{"compound": "orthorhombic Zr4ScN5(105) surface", "space_group": "#71", "method": "r2SCAN", "γ_surf [J m⁻²]": 1.57}
{"compound": "hexagonal TaSc3N4(20-23) surface", "space_group": "#194", "method": "r2SCAN+rVV10", "γ_surf [J m⁻²]": 2.82}
{"compound": "orthorhombic MgLuCsTe3(010) surface", "space_group": "#63", "method": "r2SCAN", "γ_surf [J m⁻²]": 0.20}
{"compound": "monoclinic SnPdSe3(10-1) surface", "space_group": "#12", "method": "r2SCAN+rVV10", "γ_surf [J m⁻²]": 0.20}
{"compound": "tetragonal Cu4Pd(001) surface", "space_group": "#84", "method": "r2SCAN", "γ_surf [J m⁻²]": 1.74}
{"compound": "orthorhombic GaLuO3(100) surface", "method": "r2SCAN", "γ_surf [J m⁻²]": 1.52}
{"compound": "tetragonal HgCuTe2(116) surface", "space_group": "#122", "method": "r2SCAN", "γ_surf [J m⁻²]": 0.28}
{"compound": "tetragonal Ga2Pt4Ca(100) surface", "space_group": "#136", "method": "r2SCAN", "γ_surf [J m⁻²]": 1.46}
{"compound": "rhombohedral Cu7Y2(0001) surface", "space_group": "#166", "method": "r2SCAN", "γ_surf [J m⁻²]": 1.35}
{"compound": "Li", "space_group": "Fm-3m", "system": "(110) surface", "method": "r2SCAN", "γ_surf [J m⁻²]": 0.53}
{"compound": "In4Sn3O12", "space_group": "P-1", "system": "(01-1) surface", "method": "r2SCAN", "γ_surf [J m⁻²]": 1.09}
{"compound": "KPrTe2", "space_group": "R-3m", "system": "(10-14) surface", "method": "r2SCAN+rVV10", "γ_surf [J m⁻²]": 0.40}
{"compound": "orthorhombic distrontium germanide(011) surface", "space_group": "#62", "method": "r2SCAN", "γ_surf [J m⁻²]": 0.63}
{"compound": "tetragonal PdTl2Br4(101) surface", "space_group": "#123", "method": "r2SCAN+rVV10", "γ_surf [J m⁻²]": 0.22}
{"compound": "tetragonal Si2BAs(211) surface", "space_group": "#122", "method": "r2SCAN+rVV10", "remark": "may be polar", "γ_surf [J m⁻²]": 1.75}
{"compound": "hexagonal GaHfPd2(10-16) surface", "space_group": "#194", "method": "r2SCAN", "γ_surf [J m⁻²]": 1.85}